First-principles data

According to r²SCAN+rVV10, a cubic vanadium nitride (100)/hexagonal boron nitride (0001) stack has a shortest distance across the interface of 3.07 angstrom and an interface dipole of 0.416 eV. According to r²SCAN+rVV10, a tetragonal tungsten disilicide (001)/cubic lanthanum aluminate (110) stack has a shortest distance across the interface of 1.69 angstrom and an interface dipole of 1.41 eV. At the r²SCAN+rVV10 level, a tetragonal trinickel phosphide (110)/cubic ScPdSb(110) stack shows a shortest distance across the interface of 2.50 angstrom and an interface dipole of 0.830 eV. At the r²SCAN+rVV10 level, a pyrite-type palladium diantimonide (100)/cubic LuNiSb(110) stack shows a shortest distance across the interface of 2.61 angstrom and an interface dipole of 0.927 eV. According to r²SCAN+rVV10, a hexagonal NdGa2(10-11)/titanium dioxide (110) [P42/mnm] stack has a shortest distance across the interface of 1.97 angstrom and an interface dipole of -1.16 eV. According to r²SCAN+rVV10, a cubic LaRu2(110)/orthorhombic bismuth sulfide (100) stack has a shortest distance across the interface of 2.28 angstrom and an interface dipole of -0.873 eV. According to r²SCAN+rVV10, a CdI2-type palladium ditelluride (0001)/cubic carbon(110) stack has a shortest distance across the interface of 2.25 angstrom. At the r²SCAN+rVV10 level, Fm-3m Al(100) on P42/nmc HfO2(001) shows a shortest distance across the interface of 1.82 angstrom and an interface dipole of 0.241 eV. According to r²SCAN+rVV10, a hexagonal YCu5(10-10)/tetragonal Ag2BaGeS4(110) stack has a shortest distance across the interface of 2.32 angstrom and an interface dipole of 0.236 eV. According to r²SCAN+rVV10, Pm-3m TiIr3(100) on P-43m Cu3NbSe4(100) has a shortest distance across the interface of 2.44 angstrom and an interface dipole of 0.287 eV. According to r²SCAN+rVV10, a hexagonal magnesium(0001)/rhombohedral bismuth telluride (0001) stack has a shortest distance across the interface of 2.88 angstrom and an interface dipole of -0.376 eV. At the r²SCAN+rVV10 level, Pm-3m CoAl(110) on Pm-3m K3OI(110) shows a shortest distance across the interface of 3.17 angstrom and an interface dipole of 3.43 eV. According to r²SCAN+rVV10, Pmn21 WTe2(001) on Pnma LaYO3(001) has a shortest distance across the interface of 3.26 angstrom and an interface dipole of 0.0225 eV. At the r²SCAN+rVV10 level, a fcc copper(100)/scheelite-type calcium tungstate (101) stack, fit 3 shows a shortest distance across the interface of 2.08 angstrom and an interface dipole of 1.46 eV. According to r²SCAN+rVV10, a tetragonal V3B2(100)/monoclinic lanthanum tantalate (001) stack has a shortest distance across the interface of 1.89 angstrom and an interface dipole of 0.326 eV. At the r²SCAN+rVV10 level, P63/mmc Ti(10-10) on C2/c CaGa4O7(100) shows a shortest distance across the interface of 1.95 angstrom and an interface dipole of -0.221 eV. At the r²SCAN+rVV10 level, a monoclinic CuNbO3(110)/rhombohedral CuRhO2(10-14) stack shows a shortest distance across the interface of 1.84 angstrom. According to r²SCAN+rVV10, a cubic iridium(111)/rhombohedral AgScO2(01-12) stack has a shortest distance across the interface of 2.10 angstrom and an interface dipole of 1.32 eV. According to r²SCAN+rVV10, P4/mbm Nb3B2(100) on Pm-3m Ca3SnO(110) has a shortest distance across the interface of 2.55 angstrom and an interface dipole of 1.90 eV. According to r²SCAN+rVV10, a hexagonal tantalum disilicide (0001)/trigonal silica(10-10) stack has a shortest distance across the interface of 1.67 angstrom. According to r²SCAN+rVV10, a CsCl-type HoMg(110)/cubic Ca3SnO(110) stack has a shortest distance across the interface of 2.97 angstrom and an interface dipole of 1.42 eV. According to r²SCAN+rVV10, Fm-3m Ag(111) on F-43m BeSe(110) has a shortest distance across the interface of 2.52 angstrom and an interface dipole of -0.105 eV. At the r²SCAN+rVV10 level, a face-centered cubic gold(100)/tetragonal manganese dioxide (100) stack shows a shortest distance across the interface of 2.20 angstrom and an interface dipole of -2.03 eV. According to r²SCAN+rVV10, an orthorhombic YGe3(010)/cubic boron phosphide (100) stack has a shortest distance across the interface of 2.04 angstrom.